Computed values

Calculations on interstitial H in In6Al6SbAs11 [P2221] with the study of a defect (r2SCAN+rVV10, against HSE06's band edges) yield a defect formation energy for a midgap Fermi level, minimized over the allowed atomic chemical potentials of 1.79 eV.

With r2SCAN+rVV10, we obtain for chalcopyrite cadmium tin phosphide [I-42d] a crystal density of 4.83 g/cm³, an E_compound − E_competing phases of -31 meV atom⁻¹ and a cohesive energy of 3.13 eV atom⁻¹. In experiments on it, the density is 4.86 g/cm³ (chalcopyrite, from lattice constants).

With r2SCAN+rVV10, we obtain for the (20-21) face of Ba2La3Pd9P7 [P-6] a specific surface energy of 1.1 J/m².

With r²SCAN, we obtain for Ni4Ga3Al [Im-3m] a cell volume per atom of 12 Å^3/atom.

Calculations on the (110) face of AcRhSi3 [I4mm] with r²SCAN yield a specific surface energy of 1.2 J/m².

Calculations on BaGeP2 [P41212] with r²SCAN yield a net magnetic moment μ of 0.0 Bohr magnetons per atom.

Calculations on the (101) face of KTaP2 [I-42d] with r²SCAN (remark: perhaps lowered by a distortion) yield a specific surface energy of 0.4 J/m².

With r2SCAN+rVV10, we obtain for RbSiF5 [P21/c] a crystal density of 3.63 g/cm³, an E_compound − E_competing phases of -6 meV atom⁻¹ and a cohesive energy of 4.89 eV atom⁻¹.

Calculations on BaAl2ZrO6 [C2/c] with HSE06 yield a calculated smallest direct gap of 6.53 eV.

Calculations on Rb2CaInOF5 [I4mm] with r²SCAN yield a calculated E_gap of 3.6 eV.

Calculations on the (130) face of eta-AuSn4 [Ccce] with r²SCAN yield a specific surface energy of 0.5 J/m².

With DD-r2SCANH with spin-orbit coupling, we obtain for Li2Sr2Mg2SiTeSe2 [P-3m1] a DD-r²SCANH direct–fundamental gap difference Eg,dir − Eg of 0.79 eV.

With r²SCAN, we obtain for CaCoSi [P4/nmm] a formation enthalpy of -0.5 eV atom⁻¹.

With r²SCAN, we obtain for H_i in Zr32N43 [P-1] a binding energy (BE) of one additional H atom of 2.04 eV, a ΔV_rel(H_i) of 2.9 Å³ and a change in the cell's net magnetic moment due to a single hydrogen interstitial of 0.00 μB.

Calculations on Zr2S [Pnma] with r2SCAN+rVV10 yield a G-modulus of 68 GPa and a Young's modulus of elasticity of 175 GPa.

Calculations on Li2Pb2TeSe2 [R-3m] with r2SCAN+rVV10 yield an Eb (hydrogenic donor) of 4.4 meV, an aB* of a hydrogen-like donor of 36.2 Å and an effective static dielectric constant seen by a point charge of 43.4.

With r2SCAN+U, we obtain for TaVO5 [P4/n] (element: O) a surface oxygen vacancy formation energy of 3.26 eV.

With r²SCAN, we obtain for Hf2ZnGaGe2 [Immm] a G-modulus of 46 GPa and a Young's modulus of elasticity of 121 GPa.

With r²SCAN, we obtain for PrRu2Si2 [Fddd] a formation enthalpy of -0.9 eV atom⁻¹.

Calculations on S_Cl in KTl3Cl4 [Im-3m] with the study of a defect (r2SCAN+rVV10, against HSE06's band edges, with one trapped carrier's self-interaction removed) yield a defect formation energy for a midgap Fermi level, minimized over the allowed atomic chemical potentials of 0.52 eV.

Calculations on SnTa2TeO10 [P1] with r²SCAN yield a formation enthalpy of -2.2 eV atom⁻¹.

Calculations on AgBi11In20O48 [C2] with r2SCANh yield a calculated E_gap of 1.0 eV.

With the study of a defect (r2SCAN+rVV10, along one configuration coordinate), we obtain for P on S's site in CdZn3S4 [Pmn21] a room-temperature linewidth of the acceptor emission band of 0.34 eV and a total Huang-Rhys (HR) factor of the defect centre of 12.0.

With r²SCAN, we obtain for Sc2Zr3In10Pb5 [F222] a cell volume per atom of 24 Å^3/atom.